First-principles data

compound, symmetry, functional, asymmetry parameter of the electric field gradient at the scandium site, ⁴⁵Sc quadrupolar coupling constant C_Q [MHz]
2H-copper scandium oxide, "P63/mmc, hexagonal", r2SCAN+rVV10, 0.00, 19.99
ScCuSn, "P63mc, hexagonal", r2SCAN+rVV10, 0.00, 4.86